DFT results

hexagonal Sc4InGeC2 [P-6m2, hexagonal], neutral missing C atom, vs. pure elements, 32 atoms/cell; HSE06 (remark: doubtful: it includes the strain energy of another functional's geometry); defect formation enthalpy ΔH_f 1.57 eV
orthorhombic titanium niobium oxide (TiNbO4) [Pmma, orthorhombic], neutral missing O atom (next to 3 Ti), vs. pure elements, 24 atoms/cell; r2SCAN+D3(BJ)-ATM; defect formation enthalpy ΔH_f 5.72 eV
monoclinic rubidium potassium thallium iodide (Rb2KTlI4) [P2/m, monoclinic], neutral missing Tl atom, vs. pure elements, 32 atoms/cell; SOGGA (remark: doubtful: it includes the strain energy of another functional's geometry); defect formation enthalpy ΔH_f 2.02 eV
cubic Rh-Co compound RhCo2 [Fd-3m, cubic], neutral missing Rh atom, Co-rich limit, 24-atom supercell; r2SCAN; defect formation enthalpy ΔH_f 2.47 eV
orthorhombic Sr-Ca-Ir compound Sr2CaIr [Pnma, orthorhombic], neutral missing Ir atom, vs. pure elements, 32 atoms/cell; PET-OMat-S (machine-learned potential); defect formation enthalpy ΔH_f 0.83 eV
trigonal iron nickel arsenide (FeNiAs) [P31m, trigonal], neutral H in an interstitial position, vs. pure elements, 27 atoms/cell; HSE06 (remark: not the ground state; doubtful: it includes the strain energy of another functional's geometry); defect formation enthalpy ΔH_f 1.41 eV
cubic Nb-Ir-Co compound NbIrCo4 [F-43m, cubic], neutral missing Ir atom, vs. pure elements, 24 atoms/cell; HSE06 (remark: doubtful: it includes the strain energy of another functional's geometry); defect formation enthalpy ΔH_f 2.84 eV
Ba3In3Ga2 [P63/mmc], neutral Ba vacancy (18-fold site), 32-atom cell, from the pure elements; HSE06 (remark: doubtful: it includes the strain energy of another functional's geometry); defect formation enthalpy ΔH_f 1.93 eV
tetragonal rubidium manganese fluoride (Rb2MnF5) [P4/mmm, tetragonal], neutral missing Rb atom, vs. pure elements, 32 atoms/cell; r2SCAN; defect formation enthalpy ΔH_f 4.57 eV
Mn3Co8Si5 [Pm-3m], neutral Co vacancy, 32-atom cell, from the pure elements; r2SCAN; defect formation enthalpy ΔH_f 1.51 eV
cubic Li-Zr-Ni-In compound LiZrNiIn [F-43m, cubic], neutral Ni-on-In antisite, vs. pure elements, 32 atoms/cell; r2SCAN; defect formation enthalpy ΔH_f 2.68 eV
tetragonal yttrium palladium gallium germanide (Y2Pd4Ga3Ge) [P-4m2, tetragonal], neutral missing Pd atom (site 2 of 3), vs. pure elements, 30 atoms/cell; PBEsol; defect formation enthalpy ΔH_f 1.80 eV
tetragonal Ti-Co-Cu compound Ti4CoCu3 [I4mm, tetragonal], neutral missing Ti atom (site 1 of 3), vs. pure elements, 32 atoms/cell; GAM (remark: doubtful: it includes the strain energy of another functional's geometry); defect formation enthalpy ΔH_f 3.81 eV
trigonal V2CS2 [P-3m1, trigonal], neutral S-on-C antisite, vs. pure elements, 35 atoms/cell; r2SCAN+D3(BJ); defect formation enthalpy ΔH_f 0.57 eV
hexagonal tantalum vanadium silicide (TaVSi) [P-62m, hexagonal], neutral vanadium-on-Si antisite (6-fold site), vs. pure elements, 27 atoms/cell; PBEsol; defect formation enthalpy ΔH_f 2.17 eV
La2Pd3AgP4 [P-4m2], neutral Pd vacancy (4-fold site), 40-atom cell, from the pure elements; HSE06 (remark: doubtful: it includes the strain energy of another functional's geometry); defect formation enthalpy ΔH_f 1.64 eV